Computed values

Crystal	Functional	Remark	Result
decomposition of surface-bound CHCH2CH2C to surface-bound CCH2CH2C and hydrogen adatom on Ru(0001)	rev-vdW-DF2	this method missed its lab check	barrier height from the adsorbed reactant to the transition state 0.11 eV
the reaction Mo(CH2CHCH2)* → Mo* + CH2CHCH2* on Mo(111)	optB88-vdW//rev-vdW-DF2	the same calculation in rev-vdW-DF2 missed its lab check	barrier height from the adsorbed reactant to the transition state 0.56 eV
reaction cyclo[C(CH3)CHC(CH3)OSiO]* → SiOC(CH3)(CHC(CH3)(O))* on Rh(111)	rev-vdW-DF2	this method missed its lab check	barrier height from the adsorbed reactant to the transition state 0.38 eV
elementary step CHC* + * → CH* + C* on Ni(111)	r2SCAN+rVV10//rev-vdW-DF2	the same calculation in rev-vdW-DF2 missed its lab check	barrier height from the adsorbed reactant to the transition state 1.51 eV
decomposition of surface-bound CH3NH2 to surface-bound CH3NH and hydrogen adatom on Ir(111)	r2SCAN+rVV10//rev-vdW-DF2	the same calculation in rev-vdW-DF2 missed its lab check	barrier height from the adsorbed reactant to the transition state 1.30 eV; transition-state energy relative to the gas-phase reactant -0.43 eV
the reaction CH3I* → CH3* + I* on Si-terminated hexagonal MoSi2(10-11)	optB88-vdW//rev-vdW-DF2	the same calculation in rev-vdW-DF2 missed its lab check	barrier height from the adsorbed reactant to the transition state 0.62 eV; transition-state energy relative to the gas-phase reactant 0.07 eV
reaction CCCC* → 2 C2* on Si-terminated C54-TiSi2(111)	rev-vdW-DF2	this method missed its lab check; the surface itself rearranges	barrier height from the adsorbed reactant to the transition state 1.19 eV
reaction Ir(CH3NC(CH2)NCH3)(CO)2* → Ir(CO)2* + CH3NC(CH2)NCH3* on Si-terminated IrSi(011) (axes b < a < c)	RPBE//rev-vdW-DF2	-	barrier height from the adsorbed reactant to the transition state 0.33 eV